Crystal  System  Method  Remark  NQCC C_Q for ¹⁷O [MHz]  Electric-field-gradient (EFG) asymmetry η
amorphous form of InGaZnO4  O atom (bonded to 2 Ga and 1 Zn at 1.83 to 1.94 Å), no defects, quench #5  DFT (r2SCAN)  such values missed their lab check; a learned potential made the glass  5.11  0.68